Within HSE06, ZnTi6As2 (space group P-62m, No. 189) is found to have a lowest q = 0 optical phonon frequency ν_opt (minus sign if imaginary) of 126.7 cm-1.
Within PET-OMat-S (machine-learned potential), Au4Nb (space group I4/m, No. 87) is found to have a G_VRH of 32.25 GPa, an E_Hill of 90.20 GPa, a stiffness matrix element C11 of 176.5 GPa, a stiffness matrix element C12 of 128.3 GPa, a stiffness matrix element C13 of 137.5 GPa and a stiffness matrix element C33 of 175.1 GPa.